Computed values

PET-OMat-S (machine-learned potential) predicts that Ba2SrIn (space group No. 123) (remark: without LO-TO splitting) has a highest-frequency Γ mode without LO–TO splitting of 89 cm-1. HSE predicts that KNaS (space group P4/nmm) (remark: without LO-TO splitting) has a highest-frequency Γ mode without LO–TO splitting of 209 cm-1. r²SCAN gives Lu3HfPd4 (space group Cm) (+1.6% uniaxial strain along [001], other dimensions held) (remark: without LO-TO splitting) a highest-frequency Γ mode without LO–TO splitting of 156 cm-1. r²SCAN predicts that Si2CGe (space group No. 160) (remark: without LO-TO splitting) has a highest-frequency Γ mode without LO–TO splitting of 766 cm-1. LDA gives ScAlO3 (scandium orthoaluminate) (space group No. 11) (remark: without LO-TO splitting) a highest-frequency Γ mode without LO–TO splitting of 813 cm-1. GGA-PBEsol gives HfAlSi (space group No. 153) (remark: without LO-TO splitting) a highest-frequency Γ mode without LO–TO splitting of 323 cm-1. HISS predicts that Cu3AgCl4 (space group No. 121) (remark: without LO-TO splitting) has a highest-frequency Γ mode without LO–TO splitting of 231 cm-1. LDA predicts that Ir2In3 (space group No. 164) (remark: without LO-TO splitting) has a highest-frequency Γ mode without LO–TO splitting of 214 cm-1.